La2Sc2In2O (space group I4/mmm) / DFT-HSE06 / E_f: -1.33 eV atom⁻¹
CrTiNbN3 (space group P3m1) / DFT-r2SCAN (remark: doubtful: it includes the strain energy of another functional's geometry) / E_f: -1.29 eV atom⁻¹
U2Cu2In (space group P4/mbm) / DFT-PBEsol (remark: not the ground state) / E_f: 0.35 eV atom⁻¹
HfFeIr2Co2Ga2 (space group P-4m2) / PET-OMat-S (machine-learned potential) (remark: doubtful: it relaxed to a cell whose proportions differ from the given one's by over 8%) / E_f: -0.43 eV atom⁻¹
V4WC4N (space group R-3m) / DFT-HSE06 / E_f: -0.48 eV atom⁻¹
HfW4Se5Te5 (space group P3m1) / rev-vdW-DF2 / E_f: -0.20 eV atom⁻¹
WAlO4 (space group Immm) / N12 (remark: doubtful: it includes the strain energy of another functional's geometry) / E_f: -2.31 eV atom⁻¹
TaPd2Ni (space group I4/mmm) / DFT-r2SCAN / E_f: -0.40 eV atom⁻¹